Calculated properties

According to r²SCAN, Ba2Cu2SO3 in Fmmm has a bulk elastic modulus of 87 GPa.
At the SevenNet-0+D3(BJ) (machine-learned potential) level, Tl2O2ClBr in Pmm2 shows a bulk elastic modulus of 25 GPa.
According to PBEsol, tetragonal WPt₃Cu₂ in #123 has a bulk elastic modulus of 246 GPa.
According to PBEsol, rhombohedral Ba₂PdAu₆Si in #166 has a bulk elastic modulus of 84 GPa.
According to EAM (force field), Fe4Pd4Ni5 in I4/m has a bulk elastic modulus of 150 GPa.
At the MACE-MPA-0 (machine-learned potential) level, Ta2TiO6 in P42/mnm shows a bulk elastic modulus of 199 GPa.
At the PBEsol level, Ti3W3Al2 in R32 shows a bulk elastic modulus of 183 GPa.
According to PBEsol, hexagonal PdNiGe in #189 has a bulk elastic modulus of 190 GPa.
At the r²SCAN level, triclinic HgGa₂Te₂Se₂ in #1 shows a bulk elastic modulus of 34 GPa.
At the MACE-MPA-0 (machine-learned potential) level, monoclinic HfNbCrN₃ in #12 (remark: not the ground state) shows a bulk elastic modulus of 202 GPa.
According to MACE-MPA-0 (machine-learned potential), monoclinic La₄CuO₇ in #12 has a bulk elastic modulus of 116 GPa.
At the PET-OMat-S (machine-learned potential) level, monoclinic Ca₂PtAs₂ in #12 shows a bulk elastic modulus of 60 GPa.